First-principles data

We ran hybrid DFT (HSE06) on a substitutional nitrogen impurity (N_O) in amorphous InGaZnO4 (average of 4 substituted O sites with 3 In and 1 Zn neighbors) (remark: a learned potential made the glass; not checked against measurements, and a related check on crystals missed; the RPA puts such levels lower in energy) and found that its (+/-) transition level below the conduction band is 1.35 eV.

When the acid dissociation [MnCl2(H2O)4] ⇌ [MnCl2(OH)(H2O)]⁻ + H⁺ + 2 H2O in water is calculated with ωB97M-V/C-PCM//B3LYP-D4 with no outer waters and a literature proton hydration energy (remark: the same calculation in ωB97M-V/SMD missed its lab check), the acid dissociation constant (pKa) at 25 °C is 11.3.

We ran DD-PBE0 on HSE06 geometries on a complex of a substitutional Ge dopant and a Fe interstitial in diamond cubic Si (Fd-3m) (charge +1, spin 3/2, about Cs symmetry, nucleus: Ge with 4 Si at 2.39 to 2.43 Å and 1 Fe at 2.83 Å, part of the defect, 2.83 Å from the atom with the most spin) and found that its spin density integrated over the atom's Voronoi cell is -0.011 electrons.

We ran RPBE-D3//r²SCAN+rVV10 on Sn(OMe)4 adsorbed on α-cristobalite SiO2(101) with 4.9 single silanols per nm² (molecular adsorption, coverage 0.61 nm⁻²) (remark: the same calculation in r2SCAN+rVV10 missed its lab check) and found that its energy of adsorption, negative when adsorption is favorable is -1.01 eV.

When the gas-phase ion-pair dissociation e⁻ + SnClI2 → SnClI⁺ + I⁻ + e⁻ is calculated with ωB97M-V//ωB97X-D3(BJ) (remark: not checked against measurements), the thermodynamic threshold (T = 0 K) is 7.08 eV.

When an O atom (bonded to 2 In and 2 Zn; 2.91 Å from the defect) at an O vacancy (charge +2; the missing O was bonded to 3 In; nearest metals In at 2.5 Å, In at 2.5 Å, In at 2.5 Å, In at 3.3 Å and Zn at 3.4 Å) in amorphous In-Ga-Zn oxide (In:Ga:Zn = 2:1:2) is calculated with HSE06 on r²SCAN geometries (remark: such values missed their lab check; a learned potential made the glass; includes a lasting rearrangement of the glass), the ¹⁷O C_Q is -2.02 MHz.

We ran scalar-relativistic r²SCAN on a two-atom system of uncharged Ag and Hf in free space (lowest-energy state found, μ > 0 for Hf(δ+) polarity) and found that its net electric dipole at a pair distance of 1.5 Å is 2.58 D, its net electric dipole at a pair distance of 1.6 Å is 2.72 D, its net electric dipole at a pair distance of 1.8 Å is 2.38 D, its net electric dipole at a pair distance of 2 Å is 1.88 D, its net electric dipole at a pair distance of 2.2 Å is 1.60 D and its net electric dipole at a pair distance of 2.4 Å is 1.41 D.

When antipolar orthorhombic (Pbca) HfO2 co-doped with 6.25 cat.% Y and 6.25 cat.% Nb (fully relaxed, single Hf28Y2Nb2O64 SQS) is calculated with DFT-PBEsol (remark: not checked against measurements), the energy difference from the polar Pca2_1 phase, E − E(Pca2_1) is -14.9 meV per formula unit.